DFT results

Formula & System & Theory & z(8.79 fs) − z(0) for Si(OH) [Å] & z(19.29 fs) − z(0) for Si(OH) [Å] & z(29.79 fs) − z(0) for Si(OH) [Å] & z(44.79 fs) − z(0) for Si(OH) [Å] & z(61.29 fs) − z(0) for Si(OH) [Å] & z(80.79 fs) − z(0) for Si(OH) [Å] \\
\hline
Si0.5Ge0.5(100) with Si-bonded OH and Ge-bonded H on each dimer, placed on alternate sides of the row & recoil ejection of Si(OH) from the surface, 8.413 eV recoil along the outward surface normal applied to Si(OH) as a unit, 2 Si-Si and 1 Si-Ge surface bonds, Si 2.18 Å beneath the topmost atom, 1.22 nm² supercell, T = 0 K, single MD trajectory & r²SCAN molecular dynamics & 0.52 & 1.06 & 1.50 & 2.02 & 2.52 & 3.02 \\